First-principles data

compound  system  method  remark  result
amorphous InGaZnO4  Zn atom (bonded to 4 O; to 5 O without the defect; 2.92 Å from the defect) at interstitial H (charge +1; as a hydroxyl; nearest metals Zn at 2.4 Å, Zn at 2.5 Å, Zn at 2.6 Å, In at 2.7 Å and Zn at 2.9 Å)  r2SCAN  such values missed their lab check; a learned potential made the glass; includes a lasting rearrangement of the glass  C_Q(⁶⁷Zn) 21.9 MHz; η (EFG) 0.82
Si30C10O55H30 supercell representing OSG (SiCOH) with 1 terminal methyl per 3 Si  reaction Si-CH3 + H2 → Si-H + CH4 of one molecule with one Si-CH3 bond, at one 1.83 Å bond picked as typical, with the attacked Si bonded to 3 O and 1 C, and the leaving C to 3 H and 1 Si at angles of 109°, 111° and 113° to the bond, in the product  r2SCAN+rVV10  the glass is a bond-switching model  net Bader charge of the silicon atom under attack 3.13 e; Bader charge on the attacking H atom of the molecule -0.66 e
product complex of the gas-phase ligand exchange Rh(acac)3 + AlH3 → RhH(acac)2 + AlH2(acac)  singlet; acac: acetylacetonate  PBE0-D3(BJ)//ωB97X-D3(BJ)  not checked against measurements  298 K enthalpy referenced to the isolated reactants -233.5 kJ/mol
non-crystalline In–Ga–Zn oxide with [In]:[Ga]:[Zn] = 1:1:4  O atom (neighbours Ga at 1.86 Å (which has 4 O), Zn at 2.07 Å (4 O), Zn at 2.09 Å (4 O), In at 2.19 Å (5 O); 2.15 Å from the defect) at an O vacancy (charge 0; the missing O was bonded to 1 In, 1 Ga and 1 Zn; nearest metals In at 1.9 Å, Zn at 2.0 Å, Ga at 2.0 Å, Zn at 3.2 Å and Zn at 3.3 Å)  r2SCAN with a full core hole  such values missed their lab check; a learned potential made the glass; it may ionize in a larger cell  O K-edge NEXAFS onset shift referenced to the same atom without the defect -0.18 eV; O K-edge XAS centroid shift vs. the same atom in the defect-free structure 0.02 eV
gas-phase reaction Ir(hfac)(chd) + H2 → IrH(chd) + Hhfac  chd: 1,3-cyclohexadiene, hfac: hexafluoroacetylacetonato  r2SCAN-D4//PBE0-D3(BJ)  not checked against measurements; the saddle lies below the separated products; oxidative addition wasn't searched  enthalpy of activation, ΔH‡, at T = 298 K for a single step, with separated reactants as the zero of enthalpy 84.9 kJ/mol
aqueous cleavage of the Si-H bond of Si(OSiH3)(SiH3)2-H (a cluster model of silicon's native oxide) by F⁻  3 further explicit waters, etchant at 1 mol/L, associative path  PBE0-D3(BJ)/SMD//B3LYP-D4  this method missed its lab check  largest free energy barrier at 25 °C measured from the reactants or any preceding minimum 81.6 kJ/mol; log10 of the Eyring rate constant per bond (s⁻¹) at 25 °C and 1 M etchant -1.5
O2 adsorbed on germanium (100)-(2×1) terminated with one H per dimer atom  coverage 0.78 per nm², reacted: 2 of its O on 1 Ge, inserted into a surface bond, and in the surface 1 Ge-Ge bond opened  HSE06-D3//r2SCAN+rVV10  not checked against measurements; other products may be lower  reactive adsorption energy from the gas (negative if exothermic) -1.12 eV
silicon  substitutional tantalum impurity, neutral, 1 unpaired electron  r2SCAN  rough, as its electronic state depends on the k-points; sensitive to a small gap between the defect's levels  k_stretch(Ta–Si) for the 4 nearest Si atoms 9.9 eV/Å²